Relaxed structures from a DFT study of SiHMe3 adsorbed on bare monoclinic HfO2(001)

They can include metastable forms and reference structures, such as a clean host or a free molecule. Learned potentials proposed many of the starting structures, and made any amorphous part.

A slab (C3H10Hf32O64Si), relaxed in r2SCAN+rVV10 with the first 24 atoms held:
110
Lattice="10.179 0 0 0 10.3684 0 0 0 31" pbc="T T F"
O 4.043 3.686 5
O 9.132 3.686 5
O 4.043 8.87 5
O 9.132 8.87 5
O 1.29 1.035 5.263
O 6.38 1.035 5.263
O 1.29 6.219 5.263
O 6.38 6.219 5.263
Hf 2.806 4.949 5.895
Hf 7.896 4.949 5.895
Hf 2.806 10.133 5.895
Hf 7.896 10.133 5.895
Hf 0.106 2.399 6.099
Hf 5.196 2.399 6.099
Hf 0.106 7.583 6.099
Hf 5.196 7.583 6.099
O 1.55 3.67 6.667
O 6.64 3.67 6.667
O 1.55 8.854 6.667
O 6.64 8.854 6.667
O 3.633 1.3 6.998
O 8.723 1.3 6.998
O 3.633 6.484 6.998
O 8.723 6.484 6.998
O 3.924 3.967 7.594
O 9.017 3.966 7.591
O 3.924 9.15 7.595
O 9.014 9.152 7.595
O 0.875 1.599 7.983
O 5.964 1.6 7.986
O 0.875 6.783 7.985
O 5.962 6.787 7.988
Hf 2.462 2.816 8.471
Hf 7.553 2.816 8.47
Hf 2.461 8.001 8.475
Hf 7.551 8.001 8.472
Hf 4.746 0.236 8.816
Hf 9.833 0.242 8.818
Hf 4.743 5.424 8.818
Hf 9.834 5.422 8.817
O 1.226 4.175 9.294
O 6.324 4.187 9.282
O 1.226 9.362 9.293
O 6.316 9.358 9.297
O 3.198 1.32 9.723
O 8.287 1.324 9.724
O 3.193 6.503 9.728
O 8.286 6.508 9.726
O 3.587 3.862 10.207
O 8.683 3.867 10.202
O 3.582 9.04 10.214
O 8.67 9.049 10.212
O 0.47 1.02 10.643
O 5.551 1.001 10.646
O 0.464 6.198 10.648
O 5.548 6.189 10.656
Hf 7.133 4.948 11.112
Hf 2.046 4.955 11.116
Hf 2.042 10.137 11.117
Hf 7.127 10.133 11.123
Hf 4.321 2.371 11.461
Hf 9.424 2.385 11.466
Hf 4.317 7.551 11.481
Hf 9.403 7.557 11.465
O 5.933 3.559 11.915
O 0.799 8.792 11.948
O 0.832 3.6 11.964
O 5.901 8.777 11.961
O 2.853 1.23 12.342
O 7.953 1.232 12.339
O 7.931 6.413 12.347
O 2.849 6.401 12.355
O 3.169 3.891 12.931
O 8.261 3.892 12.909
O 3.14 9.08 12.922
O 8.231 9.08 12.939
O 0.149 1.544 13.281
O 5.225 1.522 13.273
O 0.123 6.718 13.276
O 5.21 6.718 13.304
Hf 6.705 2.775 13.797
Hf 1.566 7.999 13.828
Hf 6.661 7.981 13.845
Hf 1.596 2.817 13.854
Hf 3.967 0.238 14.032
Hf 9.072 0.248 14.033
Hf 9.043 5.434 14.036
Hf 3.947 5.415 14.077
O 5.577 4.17 14.615
O 0.37 4.162 14.682
O 5.474 9.343 14.689
O 0.39 9.354 14.692
O 2.712 1.471 14.944
O 7.838 1.497 14.943
O 2.715 6.759 14.928
O 7.816 6.696 14.952
H 3.098 4.179 15.61
H 5.552 5.611 16.736
H 4.191 6.734 17.012
H 5.072 2.554 17.117
Si 3.413 4.369 17.107
C 4.626 5.775 17.294
H 3.449 1.928 17.445
H 1.367 5.678 17.402
C 4.137 2.748 17.647
H 1.037 3.959 17.644
C 1.755 4.757 17.841
H 4.902 5.831 18.353
H 4.355 2.772 18.718
H 1.833 4.894 18.923

A slab (C3H10Hf32O64Si), relaxed in r2SCAN+rVV10 with the first 24 atoms held:
110
Lattice="10.179 0 0 0 10.3684 0 0 0 31" pbc="T T F"
O 4.043 3.686 5
O 9.132 3.686 5
O 4.043 8.87 5
O 9.132 8.87 5
O 1.29 1.035 5.263
O 6.38 1.035 5.263
O 1.29 6.219 5.263
O 6.38 6.219 5.263
Hf 2.806 4.949 5.895
Hf 7.896 4.949 5.895
Hf 2.806 10.133 5.895
Hf 7.896 10.133 5.895
Hf 0.106 2.399 6.099
Hf 5.196 2.399 6.099
Hf 0.106 7.583 6.099
Hf 5.196 7.583 6.099
O 1.55 3.67 6.667
O 6.64 3.67 6.667
O 1.55 8.854 6.667
O 6.64 8.854 6.667
O 3.633 1.3 6.998
O 8.723 1.3 6.998
O 3.633 6.484 6.998
O 8.723 6.484 6.998
O 3.924 3.967 7.595
O 9.017 3.966 7.591
O 3.924 9.15 7.595
O 9.014 9.152 7.595
O 0.875 1.599 7.984
O 5.964 1.6 7.986
O 0.875 6.783 7.986
O 5.962 6.787 7.988
Hf 2.462 2.816 8.471
Hf 7.554 2.816 8.47
Hf 2.461 8.001 8.475
Hf 7.551 8.002 8.472
Hf 4.746 0.236 8.816
Hf 9.833 0.242 8.818
Hf 4.744 5.424 8.818
Hf 9.834 5.422 8.817
O 1.227 4.175 9.294
O 6.325 4.188 9.282
O 1.226 9.363 9.293
O 6.317 9.358 9.297
O 3.198 1.32 9.723
O 8.287 1.324 9.724
O 3.194 6.503 9.729
O 8.286 6.508 9.726
O 3.587 3.863 10.207
O 8.684 3.868 10.202
O 3.583 9.041 10.214
O 8.671 9.05 10.212
O 0.471 1.02 10.643
O 5.551 1.001 10.646
O 0.464 6.198 10.648
O 5.549 6.19 10.656
Hf 7.133 4.949 11.112
Hf 2.047 4.956 11.116
Hf 2.043 10.138 11.117
Hf 7.128 10.134 11.123
Hf 4.322 2.372 11.461
Hf 9.425 2.386 11.466
Hf 4.318 7.551 11.481
Hf 9.404 7.557 11.465
O 5.934 3.559 11.915
O 0.8 8.793 11.948
O 0.833 3.601 11.964
O 5.902 8.777 11.96
O 2.854 1.23 12.343
O 7.954 1.232 12.339
O 7.932 6.414 12.347
O 2.85 6.402 12.355
O 3.17 3.892 12.932
O 8.262 3.893 12.909
O 3.141 9.082 12.922
O 8.232 9.08 12.94
O 0.15 1.544 13.281
O 5.226 1.522 13.273
O 0.123 6.718 13.276
O 5.211 6.718 13.304
Hf 6.706 2.775 13.798
Hf 1.567 8 13.827
Hf 6.662 7.981 13.845
Hf 1.597 2.817 13.854
Hf 3.968 0.239 14.032
Hf 9.073 0.248 14.033
Hf 9.043 5.435 14.037
Hf 3.948 5.416 14.078
O 5.578 4.169 14.615
O 0.371 4.163 14.682
O 5.474 9.343 14.689
O 0.391 9.355 14.691
O 2.715 1.474 14.944
O 7.839 1.498 14.943
O 2.716 6.761 14.928
O 7.816 6.696 14.953
H 3.099 4.188 15.616
H 5.554 5.632 16.721
H 4.194 6.753 17.013
H 5.081 2.573 17.126
Si 3.42 4.386 17.11
C 4.634 5.793 17.288
H 3.456 1.947 17.448
H 1.375 5.696 17.405
C 4.144 2.768 17.653
H 1.047 3.98 17.663
C 1.765 4.779 17.85
H 4.92 5.846 18.344
H 4.358 2.791 18.725
H 1.848 4.926 18.93

A slab (C3H10Hf32O64Si), relaxed in r2SCAN+rVV10 with the first 24 atoms held:
110
Lattice="10.179 0 0 0 10.3684 0 0 0 31" pbc="T T F"
O 4.043 3.686 5
O 9.132 3.686 5
O 4.043 8.87 5
O 9.132 8.87 5
O 1.29 1.035 5.263
O 6.38 1.035 5.263
O 1.29 6.219 5.263
O 6.38 6.219 5.263
Hf 2.806 4.949 5.895
Hf 7.896 4.949 5.895
Hf 2.806 10.133 5.895
Hf 7.896 10.133 5.895
Hf 0.106 2.399 6.099
Hf 5.196 2.399 6.099
Hf 0.106 7.583 6.099
Hf 5.196 7.583 6.099
O 1.55 3.67 6.667
O 6.64 3.67 6.667
O 1.55 8.854 6.667
O 6.64 8.854 6.667
O 3.633 1.3 6.998
O 8.723 1.3 6.998
O 3.633 6.484 6.998
O 8.723 6.484 6.998
O 3.923 3.965 7.594
O 9.013 3.968 7.596
O 3.921 9.15 7.602
O 9.018 9.15 7.592
O 0.875 1.6 7.986
O 5.963 1.601 7.985
O 0.874 6.785 7.983
O 5.966 6.782 7.984
Hf 2.459 2.819 8.475
Hf 7.55 2.818 8.472
Hf 2.456 8.004 8.478
Hf 7.554 8 8.469
Hf 4.745 0.241 8.817
Hf 9.837 0.237 8.819
Hf 4.743 5.424 8.813
Hf 9.832 5.427 8.817
O 1.225 4.181 9.293
O 6.31 4.171 9.297
O 1.231 9.366 9.301
O 6.323 9.368 9.281
O 3.197 1.323 9.728
O 8.289 1.325 9.726
O 3.2 6.509 9.725
O 8.288 6.511 9.724
O 3.579 3.861 10.212
O 8.664 3.866 10.213
O 3.586 9.053 10.232
O 8.685 9.054 10.204
O 0.466 1.016 10.649
O 5.553 1.007 10.646
O 0.474 6.209 10.637
O 5.551 6.188 10.639
Hf 7.119 4.944 11.123
Hf 2.04 4.957 11.119
Hf 7.13 10.129 11.111
Hf 2.049 10.151 11.135
Hf 4.313 2.364 11.467
Hf 9.397 2.369 11.463
Hf 4.327 7.553 11.466
Hf 9.426 7.569 11.464
O 0.789 3.615 11.943
O 5.943 8.733 11.916
O 5.897 3.588 11.965
O 0.845 8.777 11.963
O 7.929 1.219 12.348
O 2.85 6.425 12.347
O 7.959 6.405 12.335
O 2.849 1.237 12.357
O 3.136 3.904 12.919
O 8.226 3.88 12.944
O 8.276 9.062 12.913
O 3.175 9.097 13.006
O 0.12 1.528 13.266
O 5.223 1.506 13.27
O 0.153 6.716 13.272
O 5.242 6.674 13.258
Hf 1.564 2.809 13.816
Hf 6.665 2.78 13.846
Hf 6.723 7.928 13.791
Hf 1.6 7.986 13.847
Hf 9.056 0.238 14.038
Hf 3.974 5.415 14.036
Hf 9.082 5.414 14.028
Hf 3.995 0.264 14.136
O 5.583 9.29 14.617
O 5.471 4.134 14.692
O 0.394 4.163 14.694
O 0.393 9.345 14.686
O 2.671 1.563 14.927
O 2.746 6.673 14.948
O 7.849 6.654 14.946
O 7.828 1.501 14.953
H 5.031 1.111 15.864
H 3.687 8.723 16.207
H 2.392 9.958 16.45
C 3.329 9.546 16.835
Si 4.627 0.491 17.187
H 6.535 9.315 17.27
H 3.054 2.309 17.661
H 3.074 9.072 17.79
C 6.179 10.132 17.901
H 6.965 0.519 17.955
C 3.916 1.888 18.181
H 4.652 2.682 18.323
H 6.006 9.743 18.907
H 3.592 1.547 19.167

A slab (C3H10Hf32O64Si), relaxed in r2SCAN+rVV10 with the first 24 atoms held:
110
Lattice="10.179 0 0 0 10.3684 0 0 0 31" pbc="T T F"
O 4.043 3.686 5
O 9.132 3.686 5
O 4.043 8.87 5
O 9.132 8.87 5
O 1.29 1.035 5.263
O 6.38 1.035 5.263
O 1.29 6.219 5.263
O 6.38 6.219 5.263
Hf 2.806 4.949 5.895
Hf 7.896 4.949 5.895
Hf 2.806 10.133 5.895
Hf 7.896 10.133 5.895
Hf 0.106 2.399 6.099
Hf 5.196 2.399 6.099
Hf 0.106 7.583 6.099
Hf 5.196 7.583 6.099
O 1.55 3.67 6.667
O 6.64 3.67 6.667
O 1.55 8.854 6.667
O 6.64 8.854 6.667
O 3.633 1.3 6.998
O 8.723 1.3 6.998
O 3.633 6.484 6.998
O 8.723 6.484 6.998
O 3.933 3.969 7.565
O 9.018 3.966 7.584
O 3.929 9.145 7.584
O 9.011 9.159 7.603
O 0.87 1.594 7.992
O 5.968 1.588 7.971
O 0.872 6.778 8
O 5.967 6.779 7.986
Hf 2.485 2.795 8.454
Hf 7.563 2.797 8.462
Hf 2.466 7.996 8.469
Hf 7.553 7.994 8.477
Hf 4.762 0.222 8.812
Hf 9.828 0.246 8.83
Hf 4.739 5.416 8.812
Hf 9.84 5.404 8.826
O 1.216 4.136 9.306
O 6.322 4.171 9.284
O 6.319 9.331 9.317
O 1.217 9.358 9.297
O 3.207 1.288 9.698
O 8.273 1.291 9.708
O 3.174 6.483 9.729
O 8.277 6.486 9.746
O 3.614 3.846 10.114
O 8.699 3.844 10.168
O 3.565 9.014 10.18
O 8.669 9.015 10.223
O 5.603 1.026 10.606
O 0.47 1.031 10.698
O 0.426 6.154 10.692
O 5.533 6.2 10.66
Hf 2.066 4.916 11.095
Hf 7.154 4.96 11.073
Hf 2.041 10.111 11.087
Hf 7.156 10.157 11.126
Hf 4.424 2.429 11.42
Hf 9.468 2.464 11.515
Hf 4.262 7.527 11.492
Hf 9.39 7.538 11.496
O 5.984 3.604 11.932
O 0.76 8.771 11.934
O 5.747 8.924 11.989
O 0.869 3.633 12.068
O 2.9 1.256 12.279
O 8.039 1.256 12.32
O 2.745 6.39 12.359
O 7.784 6.499 12.387
O 3.301 3.854 12.698
O 8.273 3.998 12.804
O 3.088 9.076 12.855
O 8.152 9.122 12.908
O 5.295 1.585 13.258
O 5.073 6.767 13.317
O 0.015 6.69 13.406
O 0.153 1.69 13.456
Hf 1.963 2.525 13.688
Hf 1.501 8.021 13.839
Hf 6.522 8.066 13.797
Hf 4.146 0.134 13.917
Hf 6.736 2.943 13.9
Hf 9.025 0.295 14.019
Hf 3.771 5.387 14.074
Hf 8.644 5.63 14.091
O 5.349 4.211 14.608
O 0.315 9.374 14.673
O 5.483 9.364 14.812
O 2.866 1.213 14.899
O 7.747 1.455 14.929
O 2.128 4.11 15.004
O 2.68 6.87 14.954
O 7.575 6.909 15.021
H 7.94 4.123 15.165
H 0.293 6.316 15.904
H 9.388 4.845 16.183
H 0.08 2.288 16.503
C 0.087 5.432 16.513
Si 1.562 4.273 16.575
H 1.687 1.843 17.105
C 0.919 2.617 17.129
H 3.202 5.93 17.377
H 3.828 4.277 17.529
H 9.968 5.806 17.495
C 2.939 4.904 17.641
H 0.529 2.689 18.148
H 2.655 4.888 18.696
